Calculated properties

At the r²SCAN+rVV10 with PBEsol's Born charges and ε∞ level, a rutile cell of 16 TiO$_2$ formula units with 2 Ti replaced with Dy and 1 O atom removed (energetically most favorable arrangement found, no external stress, P1 space group, axes of the rutile parent cell with a ≤ b, single-domain fixed-cell response at 0 K) (remark: this method missed its lab check; the rutile cell is partly reconstructed; the rutile cell can't hold a distortion that may lower it; the cell is polar, so this may be a frozen ferroelectric's response; undoped rutile TiO2 comes out much too soft) shows a lowest principal value of the static dielectric constant κ of 35.9, a middle eigenvalue of the static dielectric tensor of 79.8 and a largest principal static dielectric constant of 135.
At the r²SCAN+rVV10 with PBEsol's Born charges and ε∞ level, a (110) superlattice of perovskite SrTiO3 and LaAlO3 (3 and 1 cation planes in turn, stress-free, space group Pmma, pseudocubic axes a ≤ b, single domain at 0 K and fixed strain) (remark: this method missed its lab check; omits the quantum motion that keeps real SrTiO3 non-polar) shows a lowest principal value of the static dielectric constant κ of 71.4, a middle eigenvalue of the static dielectric tensor of 91.2 and a largest principal static dielectric constant of 153.